First-principles data

Within DFT-r2SCAN, Ta4GaC2S (P-6m2) is found to have an ε$_{1}$ at 633 nm of -7.6 and an Im(ε) at 633 nm of 18.
Within r²SCAN+U, MnNbF6 (Fm-3m) is found to have a minimum niobium–fluorine bond distance d$_{min}$ of 1.98 Å and a minimum manganese–fluorine bond distance d$_{min}$ of 2.11 Å.
Within DFT-r2SCAN, Li3 O3 Rh1 (R$\bar{3}$, no. 148) is found to have a calculated E$_{g}$^dir of 2.11 eV.
Within DFT-r2SCAN, Gd3 Ir1 (Pnma, no. 62) is found to have a minimum gadolinium–iridium bond distance d$_{min}$ of 2.76 Å.
Within DFT-r2SCAN, LaZn12 (I4/mmm) is found to have a mean Bader atomic volume of lanthanum of 21.8 Å³ and a mean Bader atomic volume of zinc of 15.2 Å³.
Within r²SCAN+rVV10 shifted to the HSE06 gap, Cl5 Co1 La4 (C2/m, no. 12) is found to have a calculated energy difference ΔE (absorption onset minus band gap) of 0.42 eV, a direct absorption edge (α = 10 μm⁻¹) of 1.10 eV, a direct-transition absorption coefficient α(589 nm) of 19 per μm and a photovoltaic efficiency limit of a 0.5 μm film from direct optical transitions of 10.9 %.
Cl9 Cu2 K3 Mg1 (P$\bar{3}$m1, no. 164) was studied in r²SCAN shifted to the HSE06 gap, where its ordinary index n$_{o}$ at 589 nm (E ⊥ c) equals 0.59 and its refractive index along the c axis at 589 nm equals 1.02.
Ge1 La1 Rh1 (P2$_{1}$/c, no. 14) was studied in DFT-r2SCAN, where its ε$_{1}$ at 633 nm equals 9.3 and its Im(ε) at 633 nm equals 23.
Within DFT-r2SCAN, Ag1 Ca2 Sc1 Se4 (P2/m, no. 10) is found to have an average Bader charge of Ag of 0.41 e, an average Bader charge of Ca of 1.49 e, an average Bader charge of Sc of 1.84 e and an average Bader charge of Se of -1.31 e.
F2 O4 Pb2 S1 (C2/c, no. 15) was studied in DFT-r2SCAN, where its electron effective mass equals 1.10 m_0.
Within DFT-r2SCAN, Au6 Cu2 Zn1 (C2/m, no. 12) is found to have an imaginary dielectric function ε$_{2}$ (interband only) at 3 eV of 8.0 and an imaginary dielectric function ε$_{2}$ (interband only) at 5 eV of 4.9.
Nb2Mo8Ga (C2/m) was studied in DFT-r2SCAN, where its niobium 4d occupation number per atom equals 4.1, its centroid of the occupied Nb 4d PDOS (E$_{F}$ = 0) equals -2.38 eV, its molybdenum 4d occupation number per atom equals 5.2, its centroid of the occupied Mo 4d PDOS (E$_{F}$ = 0) equals -2.58 eV, its gallium 4s occupation number per atom equals 1.1 and its centroid of the occupied Ga 4s PDOS (E$_{F}$ = 0) equals -7.34 eV.
Within r²SCAN+rVV10, La1 Pd1 Sr1 (Cmcm, no. 63) is found to have an imaginary dielectric function ε$_{2}$ (interband only) at 0.5 eV of 43, an imaginary dielectric function ε$_{2}$ (interband only) at 0.75 eV of 30, an imaginary dielectric function ε$_{2}$ (interband only) at 1 eV of 23, an imaginary dielectric function ε$_{2}$ (interband only) at 1.25 eV of 22, an imaginary dielectric function ε$_{2}$ (interband only) at 1.5 eV of 16 and an imaginary dielectric function ε$_{2}$ (interband only) at 2 eV of 9.9.
Ni3(P2O7)2 (P1) was studied in DFT-HSE06, where its calculated band gap equals 0.74 eV.
Ca3Ce2PuN6 (C2/m) was studied in DFT-HSE06, where its calculated band gap equals 1.74 eV.
Within DFT-r2SCAN, Ac1 Cu1 S1 Se1 (P2$_{1}$/c, no. 14) is found to have an EFG V$_{zz}$ (Se) of 17.6 ×10²¹ V/m², a η of the EFG at Se of 0.50, an EFG V$_{zz}$ (S) of 4.67 ×10²¹ V/m², a η of the EFG at S of 0.59, a modulus of the sulfur nuclear quadrupole coupling e²Qq/h of 7.84 MHz and a highest ν$_{NQR}$(S) of 4.14 MHz.
Au8 Zn1 (Immm, no. 71) was studied in DFT-r2SCAN (remark: metallic, and in good metals electrons carry most of the heat), where its K/μ equals 10.2, its longitudinal sound velocity v$_{L}$ equals 3.11 km/s, its transverse acoustic velocity equals 0.92 km/s, its average elastic wave velocity v$_{m}$ equals 1.04 km/s, its Debye temperature equals 121 K and its amorphous limit of the lattice thermal conductivity equals 0.41 W m⁻¹ K⁻¹.
Within DFT-r2SCAN, Co2 Ga4 La3 (C2/m, no. 12) is found to have a compression modulus of 63 GPa.
Within DFT-r2SCAN, Ca1 Rh4 Y3 (P4/mmm, no. 123) is found to have a DOS at the Fermi level of 0.38 per eV per atom.
P1 Pt1 Te2 Y4 (P2/m, no. 10) was studied in r²SCAN+rVV10, where its reflectivity at 450 nm equals 34 %, its reflectivity at 550 nm equals 28 %, its reflectivity at 633 nm equals 22 % and its reflectivity at 650 nm equals 21 %.
Within DFT-r2SCAN, Ga3 Pt1 Rh2 Sc3 (P$\bar{6}$2m, no. 189) is found to have an average Bader charge of Sc of 1.60 e, an average Bader charge of Rh of -1.63 e, an average Bader charge of Pt of -1.62 e and an average Bader charge of Ga of 0.02 e.
Ce1 Ir3 (R$\bar{3}$m, no. 166) was studied in DFT-r2SCAN, where its imaginary dielectric function ε$_{2}$ (interband only) at 3 eV equals 21 and its imaginary dielectric function ε$_{2}$ (interband only) at 5 eV equals 9.4.
Within DFT-r2SCAN, Ni1 Y1 (Cmcm, no. 63) is found to have an unscreened Drude plasma frequency ħω_p of 4.29 eV, a smallest eigenvalue of the unscreened plasma frequency tensor of 3.25 eV, a lowest plasmon frequency of 13.23 eV, a plasmonic quality factor −ε$_{1}$/ε$_{2}$ at 633 nm of 0.31, a fraction of incident sunlight absorbed by an opaque specimen of 39 % and a visible transmittance T$_{vis}$ at a film thickness of 10 nm of 24 %.
Within r²SCAN+rVV10, Cl5 Na1 Ru1 (C2/c, no. 15) is found to have an effective mass of holes in a direction inclined at 18° to [10$\bar{1}$] of 3.8 m_0, an effective mass of holes in a direction inclined at 10° to [101] of 6.8 m_0 and a m$_{h}$* along b of 12 m_0.